DFT results

atomic O on the Si-terminated MnP-type RhSi(011) surface, axes b < a < c, the most weakly bound atom of an adsorbed layer of 5.1 O atoms/nm² (4 per cell), with the others left on the surface, most stable site
functional: rev-vdW-DF2
remark: metastable, as a structure with a displaced host atom lies lower
O height above the topmost atoms of the clean surface: 0.67 Å
O–Si NN distance: 1.67 Å
O–Rh NN distance: 2.09 Å
distance from O to its nearest O neighbor in the adlayer: 2.65 Å
partial charge on O from Bader analysis: -1.24 e

interstitial O impurity in the subsurface of Ir(211) (stepped), oxygen overlayer of 15.1 atoms/nm² (11 per cell), most loosely bound atom at its most stable interstitial site 2.15–4.3 Å deep, others left adsorbed
functional: rev-vdW-DF2
O height above the topmost atoms of the clean surface: -3.57 Å
O–Ir NN distance: 1.97 Å
distance from O to its nearest O neighbor in the adlayer: 4.45 Å
partial charge on O from Bader analysis: -0.84 e